Calculated properties

crystal  case  functional  remark  reverse activation barrier from the separately adsorbed products [eV]
*RuOF → *RuO + *F on Ru(0001) predosed with boron to 23.6 atoms nm⁻²  simulation cell of 1.02 nm² in the surface plane  rev-vdW-DF2  this method missed its lab check on clean surfaces' barriers; the surface itself rearranges; the layer rearranges into a lower form than its reference; the layer has a lower arrangement that the search missed; the search may have missed a lower arrangement of the layer; only an estimate, as no saddle converged  0.82
*Si2H6 → *SiH3SiH2 + *H on Mo(110) predosed with fluorine to 7.1 atoms nm⁻²  simulation cell of 1.12 nm² in the surface plane  r2SCAN+rVV10//rev-vdW-DF2  the same calculation in rev-vdW-DF2 missed its lab check on clean surfaces' barriers; the layer rearranges into a higher form than its reference, and a lower one may exist; an adsorbate has partly split; the barrier may be far too high, as the path may not begin at the reactant's lowest pose  1.60
the reaction BH* → B* + H* on Rh(111) precovered with 13.9 F per nm²  1.01 nm² cell  optB88-vdW//rev-vdW-DF2  the same calculation in rev-vdW-DF2 missed its lab check on clean surfaces' barriers; an adsorbed atom has sunk below the surface; only an estimate, as no saddle converged  0.44